Simulation summary

PBE gives γ-copper iodide (-2% biaxial strain in the (111) plane) a hole mass (harmonic mean over directions) of 0.455 m_e, an energy relative to the unstrained cell of 5.372 meV/atom and a mean in-plane stress, positive in tension of -1.501 GPa. Experimentally, unstrained CuI (F-43m) has a hole mass of 1.4 m_e (from emission band temperature shift, exciton-electron collision emission).
rev-vdW-DF2 gives CdI2-type tin(IV) selenide (+1.8% shear strain between [1-100] and [0001]) (remark: doubtful: the gap is so narrow that the bands may be inverted) a hole mass (harmonic mean over directions) of 0.593 m_e.
revPBE+D3(BJ) gives germanium difluoride (Pnma, orthorhombic) (+1.5% biaxial strain in the (001) plane, other dimensions held) (remark: doubtful) a hole mass (harmonic mean over directions) of 5.491 m_e.
PBEsol predicts that Si2CN4 (Aea2, orthorhombic) (remark: doubtful) has a hole mass (harmonic mean over directions) of 1.918 m_e.
PBEsol gives gallium aluminum phosphide (GaAl2P3) (C222, orthorhombic) a hole mass (harmonic mean over directions) of 0.299 m_e.
PBEsol gives ScIn2GaO6 (R3) (+1.5% biaxial strain in the (0001) plane, other dimensions held) a hole mass (harmonic mean over directions) of 1.716 m_e, an energy relative to the unstrained cell of 6.853 meV/atom and a mean in-plane stress, positive in tension of 6.511 GPa.
PBE predicts that Zn3SeTe2 (C222, orthorhombic) (remark: doubtful: the gap is so narrow that the bands may be inverted) has a hole mass (harmonic mean over directions) of 0.274 m_e.
PBE gives Rb2K2Se3S3 (Cm, monoclinic) a hole mass (harmonic mean over directions) of 2.368 m_e, a shear modulus (Hill average) of 7.46 GPa, a Young's modulus (Hill average) of 18.81 GPa, a Poisson's ratio (Hill average) of 0.261 and a longitudinal speed of sound in a polycrystal of 2.773 km/s.